TlCu2S2 (I4/mmm) by HSEsol → calculated band gap 0.00 eV
Sr2MnSbO6 (Fm-3m) by r2SCAN meta-GGA → average volume per atom 12.4 Å^3/atom
HeCoF3 (I41/amd) by r2SCAN+U → volumetric mass density 3.00 g cm⁻³, ΔE vs. competing phases 38 meV per atom
Co2BeGe2 (P-4c2) by r2SCAN meta-GGA → net magnetization 0.00 μB/atom
KLi2Bi (Fm-3m) by HSE06 hybrid DFT → calculated band gap 1.22 eV
Hf2TcIr (Fm-3m) by r2SCAN meta-GGA → E_f -0.93 eV per atom
arsenic trifluoride (R3c) by r2SCAN+D4 → E_f -2.25 eV per atom
LiGeP (P3m1) by HSE06 hybrid DFT → calculated band gap 0.93 eV
Li7Si2B3O12 (P-4) by r2SCAN meta-GGA → net magnetization 0.00 μB/atom
Ag7Fe2O2Cl9 (Immm) by r2SCAN+U+rVV10 → site magnetic moment (max.) 3.92 μB, saturation magnetization 0.00 T, magnitude of the spin polarization at the Fermi level 0.0 %, ferromagnetic stabilization energy relative to the lowest competing magnetic order -68 meV per magnetic atom
cesium chromate (C2/m), compare: structure by RPBE → RPBE band gap 3.18 eV
FeCrTeO6 (P42nm) by r2SCAN+U → average volume per atom 10.6 Å^3/atom
Li2HgO2 (Pmm2) by r2SCAN meta-GGA → E_f -1.42 eV per atom
Rb4N5(N3)I2 (Pmm2) by r2SCAN+rVV10 → average volume per atom 25.5 Å^3/atom
LiMnRe3O12 (R3) by r2SCAN+U → volumetric mass density 4.05 g cm⁻³, ΔE vs. competing phases 22 meV per atom
Li2Mn3O6 (C2/m) by r2SCAN+U → E_f -2.06 eV per atom